Crystal & Space group & Method & Remark & Result \\
\hline
Ag$_3$P$_{11}$ & Cm & r²SCAN & signs depend on the cell's orientation & r$_{51}$ 0.34 pm/V; r$_{13}$ 0.09 pm/V; r$_{31}$ 0.06 pm/V; r$_{53}$ 0.06 pm/V \\
bismuth sesquioxide & P$\bar{4}$2$_1$c & r²SCAN & signs depend on the cell's orientation & r$_{41}$ 1.88 pm/V; r$_{63}$ 0.26 pm/V \\
Mg$_2$ZnTeO$_6$ & R3 & r²SCAN & signs depend on the cell's orientation & r$_{33}$ 3.86 pm/V; r$_{13}$ 1.03 pm/V; r$_{11}$ -0.68 pm/V; r$_{51}$ 0.68 pm/V; r$_{41}$ 0.31 pm/V; r$_{22}$ -0.07 pm/V \\
ullmannite-type IrSbSe & P2$_1$3 & r²SCAN & signs depend on the cell's orientation & r$_{41}$ 0.10 pm/V \\
BaCaZnAs2 & Cmc21 & r2SCAN and r2SCAN+rVV10 & signs depend on the cell's orientation & r$_{33}$ 2.76 pm/V; r$_{13}$ -0.58 pm/V; r$_{51}$ -0.44 pm/V; r$_{23}$ 0.12 pm/V; r$_{42}$ -0.05 pm/V \\
BaGaON & Pca21 & r²SCAN & signs depend on the cell's orientation & r$_{33}$ 2.76 pm/V; r$_{42}$ -2.18 pm/V; r$_{13}$ -1.03 pm/V; r$_{23}$ -0.53 pm/V; r$_{51}$ -0.47 pm/V \\
benitoite-type BaSi$_4$O$_9$ & - & r²SCAN & signs depend on the cell's orientation & r$_{22}$ -1.10 pm/V \\
mercury(II) telluride & P3$_2$21 & r2SCAN and r2SCAN+rVV10 & signs depend on the cell's orientation & r$_{11}$ 2.98 pm/V; r$_{41}$ -2.15 pm/V \\
Zn2MoO4(SeO3) & P21 & r²SCAN & signs depend on the cell's orientation & r$_{61}$ 0.42 pm/V; r$_{22}$ 0.05 pm/V \\
BaSe$_2$S & P$\bar{4}$2$_1$m & r2SCAN and r2SCAN+rVV10 & signs depend on the cell's orientation & r$_{41}$ 0.90 pm/V; r$_{63}$ 0.36 pm/V \\
Ca$_4$HoO(BO$_3$)$_3$ & Cm & r²SCAN & signs depend on the cell's orientation & r$_{62}$ -1.43 pm/V; r$_{33}$ 1.03 pm/V; r$_{21}$ -1.02 pm/V; r$_{42}$ -0.97 pm/V; r$_{31}$ 0.95 pm/V; r$_{11}$ 0.93 pm/V \\
Cu$_6$TaVS$_8$ & P$\bar{4}$m2 & r²SCAN & signs depend on the cell's orientation & r$_{51}$ 0.35 pm/V; r$_{13}$ 0.33 pm/V \\
AgCuAl$_2$Te$_4$ & I$\bar{4}$ & r2SCAN and r2SCAN+rVV10 & signs depend on the cell's orientation & r$_{41}$ 3.03 pm/V; r$_{63}$ 2.78 pm/V; r$_{51}$ -0.50 pm/V; r$_{13}$ -0.50 pm/V \\
Ca$_4$Al$_2$Si$_2$O$_{11}$ & C2 & r²SCAN & signs depend on the cell's orientation & r$_{63}$ 0.09 pm/V; r$_{41}$ 0.04 pm/V \\
BiGaS$_3$ & Ama2 & r2SCAN and r2SCAN+rVV10 & signs depend on the cell's orientation & r$_{23}$ -3.66 pm/V; r$_{42}$ -2.54 pm/V; r$_{51}$ 1.45 pm/V; r$_{33}$ -0.51 pm/V; r$_{13}$ -0.27 pm/V \\
Sr3GeO5 & I4cm & r²SCAN & signs depend on the cell's orientation & r$_{13}$ 4.10 pm/V; r$_{33}$ -2.04 pm/V; r$_{51}$ 1.14 pm/V \\
iodine oxytrifluoride & P2$_1$2$_1$2$_1$ & r2SCAN and r2SCAN+rVV10 & signs depend on the cell's orientation & r$_{63}$ -2.26 pm/V; r$_{52}$ -2.02 pm/V; r$_{41}$ -1.99 pm/V \\
barium tetrafluoridobromate(III) & I$\bar{4}$ & r²SCAN & signs depend on the cell's orientation & r$_{51}$ 1.81 pm/V; r$_{41}$ 1.65 pm/V; r$_{63}$ 1.46 pm/V; r$_{13}$ 0.72 pm/V \\
LaAl$_3$(BO$_3$)$_4$ & R32 & r²SCAN & signs depend on the cell's orientation & r$_{11}$ -1.14 pm/V; r$_{41}$ 0.03 pm/V \\
BaCaAuSb & F$\bar{4}$3m & r2SCAN and r2SCAN+rVV10 & signs depend on the cell's orientation & r$_{41}$ 2.54 pm/V \\
indium sesquiselenide & Cc & r2SCAN and r2SCAN+rVV10 & signs depend on the cell's orientation & r$_{33}$ -12.5 pm/V; r$_{23}$ 5.91 pm/V; r$_{21}$ -5.30 pm/V; r$_{62}$ -5.10 pm/V; r$_{42}$ 4.09 pm/V; r$_{13}$ 3.55 pm/V \\
tetragonal lithamide & - & r²SCAN & signs depend on the cell's orientation & r$_{63}$ 0.80 pm/V; r$_{41}$ 0.36 pm/V; r$_{51}$ -0.25 pm/V; r$_{13}$ 0.23 pm/V \\
CaZn$_7$O$_8$ & P3m1 & r²SCAN & signs depend on the cell's orientation & r$_{33}$ 3.65 pm/V; r$_{51}$ -1.03 pm/V; r$_{13}$ -0.99 pm/V; r$_{22}$ 0.53 pm/V \\
La$_3$GaO$_6$ & Cmc2$_1$ & r²SCAN & signs depend on the cell's orientation & r$_{51}$ -1.75 pm/V; r$_{13}$ -1.63 pm/V; r$_{23}$ -1.60 pm/V; r$_{33}$ 1.54 pm/V; r$_{42}$ -0.84 pm/V \\
Li$_3$VO$_4$·8H$_2$O & P1 & r2SCAN and r2SCAN+rVV10 & signs depend on the cell's orientation & r$_{12}$ -0.48 pm/V; r$_{23}$ 0.42 pm/V; r$_{33}$ 0.29 pm/V; r$_{52}$ 0.16 pm/V; r$_{41}$ -0.11 pm/V; r$_{63}$ 0.10 pm/V \\
calcium monocarboaluminate (Ca$_4$Al$_2$(CO$_3$)(OH)$_{12}$·5H$_2$O) & - & r2SCAN and r2SCAN+rVV10 & signs depend on the cell's orientation & r$_{23}$ 0.08 pm/V; r$_{31}$ 0.08 pm/V; r$_{62}$ 0.07 pm/V; r$_{51}$ -0.06 pm/V; r$_{21}$ -0.04 pm/V; r$_{41}$ -0.03 pm/V \\
ScGeTaO$_6$ & P4$_2$nm & r²SCAN & signs depend on the cell's orientation & r$_{33}$ 4.76 pm/V; r$_{13}$ 0.71 pm/V; r$_{51}$ 0.38 pm/V \\
γ-calcium metaphosphate & - & r²SCAN & signs depend on the cell's orientation & r$_{13}$ -0.11 pm/V; r$_{62}$ -0.10 pm/V; r$_{33}$ 0.07 pm/V; r$_{31}$ 0.05 pm/V \\
lanthanum dimolybdate & P1 & r²SCAN & signs depend on the cell's orientation & r$_{52}$ 1.61 pm/V; r$_{41}$ 1.60 pm/V; r$_{23}$ 1.55 pm/V; r$_{21}$ -1.39 pm/V; r$_{12}$ 1.26 pm/V; r$_{63}$ 1.08 pm/V \\
α-cristobalite gallium(III) phosphate & - & r²SCAN & signs depend on the cell's orientation & r$_{63}$ 1.00 pm/V; r$_{52}$ 0.84 pm/V; r$_{41}$ 0.63 pm/V \\
polar orthorhombic hafnium(IV) oxide & Pca2$_1$ & r²SCAN & signs depend on the cell's orientation & r$_{13}$ 6.53 pm/V; r$_{33}$ -6.26 pm/V; r$_{23}$ 2.27 pm/V; r$_{51}$ 1.84 pm/V; r$_{42}$ 1.16 pm/V \\
LaGaOS$_2$ & Pca2$_1$ & r²SCAN & signs depend on the cell's orientation & r$_{33}$ 1.18 pm/V; r$_{42}$ -1.05 pm/V; r$_{23}$ -0.84 pm/V; r$_{13}$ -0.46 pm/V; r$_{51}$ -0.39 pm/V \\